DFT results

[r²SCAN] Ta₅Al [C2/m, monoclinic], at p = 3 GPa: a-axis length = 10.29 Å, lattice parameter b = 3.466 Å, lattice constant c = 6.152 Å, ρ = 14.75 g/cm3, average nearest-neighbour interatomic distance = 2.825 Å, d_min(Al–first shell) = 2.821 Å
[r²SCAN] Hf₃TiC₂S₂ [P3̄m1, trigonal]: a-axis length = 3.337 Å, lattice constant c = 23.62 Å, ρ = 9.793 g/cm3, average nearest-neighbour interatomic distance = 2.344 Å
[r²SCAN] MoPtGa [Cmmm, orthorhombic]: a-axis length = 3.876 Å, lattice parameter b = 11.77 Å, lattice constant c = 4.011 Å, ρ = 13.10 g/cm3, average nearest-neighbour interatomic distance = 2.607 Å, d_min(Mo–first shell) = 2.516 Å
[r²SCAN] BaSrMg₂In₆ [C222, orthorhombic], -4.5% (001) biaxial strain: a-axis length = 6.435 Å, lattice parameter b = 12.08 Å, lattice constant c = 6.977 Å, ρ = 5.892 g/cm3, average nearest-neighbour interatomic distance = 2.955 Å, d_min(Ba–first shell) = 3.501 Å
[r2SCAN+D3(BJ)] 4Hb-tantalum disulfide [P6₃/mmc, hexagonal]: a-axis length = 3.342 Å, lattice constant c = 23.80 Å, ρ = 7.070 g/cm3, average nearest-neighbour interatomic distance = 2.465 Å, d_min(S–first shell) = 2.460 Å, longest center-to-vertex distance in the S coordination polyhedron = 2.471 Å [observed: a = 3.332, c = 23.62 Å (4Hb); TaS2 (hexagonal): density = 6.86 g/cm³ (298 K)]
[HSE06] ST12 germanium, +1% (001) biaxial strain: a-axis length = 5.995 Å, lattice constant c = 6.992 Å, ρ = 5.759 g/cm3, average nearest-neighbour interatomic distance = 2.497 Å, d_min(Ge–first shell) = 2.497 Å, longest center-to-vertex distance in the Ge coordination polyhedron = 2.516 Å [observed: Ge (γ, tP12, P43212): density = 5880 kg/m³ (metastable, decompressed from high pressure); unstrained Ge (st12, P43212): a = 5.93, c = 6.98 Å]
[r²SCAN] La4FeCuCo2Ge8 [Cm], -4.5% biaxial strain in the (001) plane: a-axis length = 8.276 Å, lattice parameter b = 8.105 Å, lattice constant c = 9.024 Å, ρ = 7.744 g/cm3, average nearest-neighbour interatomic distance = 2.550 Å, d_min(La–first shell) = 3.091 Å
[r²SCAN] SnGeSi₈ [Imm2, orthorhombic]: a-axis length = 3.936 Å, lattice parameter b = 3.936 Å, lattice constant c = 27.91 Å, ρ = 3.195 g/cm3, average nearest-neighbour interatomic distance = 2.392 Å